DFT results

Compound  Symmetry  System  Method  Remark  Compression modulus [GPa]
Na$_{2}$LiMnH$_{6}$  P$\bar{3}$m1  -  GGA-PBEsol  -  18
ordered In$_{0.4}$Ga$_{0.6}$As$_{0.4}$P$_{0.6}$  Imm2  -  SevenNet-0 (machine-learned potential)  -  61
Mn$_{3}$FeCo$_{4}$  I4/mmm  -  MEAM (force field)  -  185
Ca$_{3}$Ga  P4/mmm  -  GGA-PBEsol  -  25
Fe$_{4}$Ir$_{2}$GaGe  P$\bar{4}$m2  -  GGA-PBEsol  -  227
Cs$_{2}$PbZn$_{2}$S$_{4}$  C2/m  -  GGA-PBEsol  -  31
FePdMg$_{2}$N  P4/mmm  -  MACE-MPA-0 (machine-learned potential)  -  97
ZrTiSnS$_{6}$  R$\bar{3}$  100% unlike-species pairs, R$\bar{3}$ ordering  PET-OMAD-S+D3(BJ) (machine-learned potential)  doubtful: it relaxed to a cell whose proportions differ from the given one's by over 8%  48